DFT results

formula & symmetry & theory & result \\
\hline
C8H16Cl3N4S2Sb & P-1 & r2SCAN+rVV10 & NN N–H separation 1.02 angstrom; NN H–C separation 1.09 angstrom; NN N–C separation 1.31 angstrom; NN C–S separation 1.75 angstrom; NN H–Cl separation 2.19 angstrom; NN Sb–S separation 2.51 angstrom \\
Ni$_{2}$IrZn & Pmm2, No. 25 & DFT (r2SCAN) & σ$_{abs}$/V for a small spherical nanoparticle in water at λ = 400–700 nm 14 μm²/μm³; σ$_{abs}$/V for a small spherical nanoparticle in water at λ = 700–1350 nm 3.5 μm²/μm³ \\
Ta$_{2}$CrAl$_{3}$ & R$\bar{3}$m, No. 166 & DFT (r2SCAN) & 5d orbital population per Ta atom (occupied states) 4.0; centre of gravity of the occupied Ta 5d states with respect to the Fermi energy -1.98 eV; 3d orbital population per Cr atom (occupied states) 5.2; centre of gravity of the occupied Cr 3d states with respect to the Fermi energy -2.04 eV; 3p orbital population per Al atom (occupied states) 2.4; centre of gravity of the occupied Al 3p states with respect to the Fermi energy -3.80 eV \\
AgCrF$_{6}$ & P$\bar{1}$, No. 2 & r2SCAN+U+rVV10 & shear modulus 18.7 GPa; modulus of elasticity 48.5 GPa; negative ratio of transverse to axial strain 0.30; density ρ 4.59 g cm⁻³; incompressibility K 38.7 GPa; Ranganathan–Ostoja-Starzewski anisotropy index 4.9 \\
Ra$_{3}$TiS$_{5}$ & I4/mcm, No. 140 & r2SCAN+rVV10 shifted to the HSE06 gap & long-wavelength refractive index 2.32; clamped-ion dielectric permittivity ε(∞) 5.39; index of refraction n for 589 nm light 2.50; Δn (long-wavelength limit) 0.038; Δn at 589 nm 0.070; energy at which direct absorption first reaches 1 per micrometre 2.77 eV \\
Ag2InSiTe4 & Fmm2 & r2SCAN+rVV10 & NN Si–Te separation 2.54 angstrom; NN Ag–Te separation 2.76 angstrom; NN In–Te separation 2.93 angstrom \\
C10H14N2O6S2 & P21/c & r2SCAN+rVV10 & energy above hull (E$_{hull}$) 137 meV/atom; cohesive energy 4.68 eV per atom; density ρ 1.71 g cm⁻³ \\
C$_{8}$H$_{5}$CuN$_{7}$O$_{2}$ & P$\bar{1}$, No. 2 & r2SCAN+rVV10 & shear modulus 8.7 GPa; modulus of elasticity 22.9 GPa; negative ratio of transverse to axial strain 0.32; density ρ 1.97 g cm⁻³; incompressibility K 14.7 GPa; Ranganathan–Ostoja-Starzewski anisotropy index 5.9 \\
SrLa2SnN4 & Cmcm & hybrid DFT (HSE06) & calculated minimum vertical gap between the valence and conduction bands 1.96 eV; calculated band gap with SOC 1.49 eV; calculated lowest direct energy gap with spin–orbit effects 1.95 eV \\
TlY$_{2}$CuTe$_{4}$ & Cmcm, No. 63 & r2SCAN+rVV10 & 5s orbital population per Te atom (occupied states) 1.7; occupied Te 5s band center relative to the valence band maximum -11.04 eV; 5p orbital population per Te atom (occupied states) 4.6; occupied Te 5p band center relative to the valence band maximum -2.55 eV \\
K3Ca2BiO6 & C2/m & DFT (r2SCAN) & ΔE$_{f}$ -2.1 eV per atom \\
NiTiWO6 & P-31c & r2SCAN+U shifted to the HSE06 gap & ordinary refractive index at 589 nm 2.51; n$_{c}$(589 nm) 2.30 \\
AcOsAl4Si2 & P4/mmm & DFT (r2SCAN) & Ac 6d contribution to N(E$_{F}$) in states per eV per Ac atom 0.26; Ac 5f contribution to N(E$_{F}$) in states per eV per Ac atom 0.19; Os 5d contribution to N(E$_{F}$) in states per eV per Os atom 0.34; Al 3p contribution to N(E$_{F}$) in states per eV per Al atom 0.28; Si 3p contribution to N(E$_{F}$) in states per eV per Si atom 0.19 \\
ScNiRhSn & F-43m & hybrid DFT (HSE06) & calculated band gap 0.0 eV \\
La$_{2}$Ir$_{4}$GaAs$_{3}$ & P$\bar{4}$m2, No. 115 & DFT (r2SCAN) & imaginary part of the interband dielectric function at 0.5 eV 35; imaginary part of the interband dielectric function at 0.75 eV 31; imaginary part of the interband dielectric function at 1 eV 23; imaginary part of the interband dielectric function at 1.25 eV 22; imaginary part of the interband dielectric function at 1.5 eV 18; imaginary part of the interband dielectric function at 2 eV 15 \\
Na$_{3}$AcPu$_{2}$S$_{6}$ & C2/m, No. 12 & r2SCAN shifted to the HSE06 gap & energy at which direct absorption first reaches 1 per micrometre 2.81 eV; calculated onset energy in excess of the band gap E$_{g}$ 0.05 eV; energy at which direct absorption first reaches 10 per micrometre 3.54 eV; optical absorption coefficient for vertical transitions at a wavelength of 589 nm 0.00 per μm; ideal solar cell efficiency η (thickness L = 0.5 μm, direct absorption) 6.5 % \\
Tl2MnTi2S6 & C2/m & DFT (r2SCAN) & magnetic moment per atom 0.5 μ_B/atom \\
La7OsCl12 & R-3 & r2SCAN+rVV10 & cohesive energy per atom with spin-orbit coupling (SOC) 4.93 eV per atom \\
NbRh$_{2}$Pt & P4/mmm, No. 123 & DFT (r2SCAN) & calculated band gap with SOC 0.00 eV \\
Pa2OsSi2 & Immm & DFT (r2SCAN) & imaginary part of the interband dielectric function at 0.5 eV 75; imaginary part of the interband dielectric function at 0.75 eV 57; imaginary part of the interband dielectric function at 1 eV 46; imaginary part of the interband dielectric function at 1.25 eV 41; imaginary part of the interband dielectric function at 1.5 eV 31; imaginary part of the interband dielectric function at 2 eV 22 \\
Hf4MnCo3 & Pmmm & DFT (r2SCAN) & volume magnetization μ$_{0M}$ 0.22 T; spin polarization at the Fermi level 44 % \\
Mn$_{6}$Ni$_{16}$As$_{7}$ & Fm$\bar{3}$m, No. 225 & DFT (r2SCAN) & Mn 3d contribution to N(E$_{F}$) in states per eV per Mn atom 0.29; Ni 3d contribution to N(E$_{F}$) in states per eV per Ni atom 0.45; As 4s contribution to N(E$_{F}$) in states per eV per As atom 0.030; As 4p contribution to N(E$_{F}$) in states per eV per As atom 0.22 \\
HfAl$_{4}$C$_{4}$ & P$\bar{3}$m1, No. 164 & DFT (r2SCAN) & resistivity–mean free path product along the worst axis 576 ×10⁻¹⁶ Ω m² \\
CrMnNiGa & F$\bar{4}$3m, No. 216 & DFT (r2SCAN) & mean atoms-in-molecules (AIM) charge on Cr 0.40 e; mean atoms-in-molecules (AIM) charge on Mn 0.35 e; mean atoms-in-molecules (AIM) charge on Ni -0.56 e; mean atoms-in-molecules (AIM) charge on Ga -0.20 e \\
CsRb$_{2}$CrCl$_{8}$ & P2/m, No. 10 & r2SCAN+U+rVV10 & volume magnetization μ$_{0M}$ 0.007 T; spin polarization at the Fermi level 1 % \\
TiNi6Al5 & Immm & DFT (r2SCAN) & resistivity–mean free path product along the worst axis 17.0 ×10⁻¹⁶ Ω m² \\
Ba2InZrS5 & Cmc21 & r2SCAN+rVV10 & d(log moment)/d(log volume) 0.53; incompressibility K 45.9 GPa \\
CsCeMnO3 & Cmcm & r2SCAN+U & EFG V$_{zz}$ (Cs) 7.56 ×10²¹ V/m²; quadrupole asymmetry parameter for cesium 0.17; Cs NQCC (absolute value) 0.627 MHz; highest pure quadrupole resonance frequency of cesium 0.134 MHz; EFG V$_{zz}$ (Mn) -8.70 ×10²¹ V/m²; quadrupole asymmetry parameter for manganese 0.74 \\
Sc$_{5}$CoNi$_{2}$In$_{2}$ & P4/mbm, No. 127 & DFT (r2SCAN) & magnetic moment per atom 0.0 μ_B/atom \\
Os$_{3}$Sn$_{7}$ & Im$\bar{3}$m, No. 229 & DFT (r2SCAN) & σ$_{abs}$/V for a small spherical nanoparticle in water at λ = 400–700 nm 7.5 μm²/μm³; σ$_{abs}$/V for a small spherical nanoparticle in water at λ = 700–1350 nm 8.4 μm²/μm³ \\
Ta$_{2}$Co$_{3}$Ga & P6$_{3}$/mmc, No. 194 & DFT (r2SCAN) & ΔE$_{f}$ -0.2 eV per atom \\
TaCo$_{2}$Pd & P4/mmm, No. 123 & DFT (r2SCAN) & intraband plasma frequency 3.32 eV; v$_{F}$,rms 4.72 ×10⁵ m/s; ρλ 24.0 ×10⁻¹⁶ Ω m²; smallest intraband plasma frequency 3.13 eV; maximum plasma energy ħω_p 3.41 eV; ρλ product along the best axis 23.3 ×10⁻¹⁶ Ω m² \\